First-principles data

DFT-HSE06 run on MnFe2Ga (space group Fm-3m), (110) surface, 6.0 Å film (remark: not the ground state) finished: magnetic moment = 2.33 μB per atom
DFT (LDA) run on MnIr₃Al₂ (space group No. 164) finished: magnetic moment = 0.67 μB per atom
BLYP run on Fe₈N, (101)-oriented film, ~8 Å thick finished: magnetic moment = 2.05 μB per atom
r2SCAN+SOC run on KIrF₆ (space group No. 166) finished: magnetic moment = 0.23 μB per atom
DFT-r2SCAN run on Ru2CoNi (space group P-6m2), (11-20) surface, 7.8 Å film finished: magnetic moment = 0.80 μB per atom
DFT-PBEsol run on HfCoGe (space group No. 189) finished: magnetic moment = 0.07 μB per atom
r2SCAN+rVV10 run on γ-MnO₂ (001) surface (space group No. 12), 10.5 Å slab (remark: not the ground state) finished: magnetic moment = 1.00 μB per atom
DFT-HSE06 run on BaVF₆ (space group No. 166) finished: magnetic moment = 0.12 μB per atom
DFT-HSE06 run on Mn₃FeB₂C₂ (space group No. 6) finished: magnetic moment = 1.64 μB per atom
DFT-r2SCAN run on V₄O₂HF₇ (space group No. 1) finished: magnetic moment = 0.57 μB per atom
DFT-PBEsol run on RbCr5S8 (space group C2/m) finished: magnetic moment = 1.07 μB per atom
optB88-vdW run on RuPd2O6 (space group P-31m) finished: magnetic moment = 0.21 μB per atom